DFT-HSE06 run on defect chalcopyrite CdAl2Te4 (No. 82) finished: theoretical VBM–CBM gap = 2.5 eV
DFT-HSE06 run on half-Heusler TiRhSb finished: theoretical VBM–CBM gap = 1.5 eV
r2SCANh run on BeAlBS4 (No. 62) finished: theoretical VBM–CBM gap = 3.6 eV
DFT-r2SCAN run on GdWNiB6 (No. 44) finished: theoretical VBM–CBM gap = 0.0 eV
DFT-r2SCAN run on Ba3La2Al2O7(O2)2 (No. 139) finished: theoretical VBM–CBM gap = 2.6 eV
DFT-HSE06 run on ZrICl (No. 160) finished: theoretical VBM–CBM gap = 1.2 eV
DFT-HSE06 run on Ra2CaBr6 (No. 14) finished: theoretical VBM–CBM gap = 5.4 eV
r2SCAN+rVV10 run on KNa2In2Bi3 (Cmcm) finished: theoretical VBM–CBM gap = 0.0 eV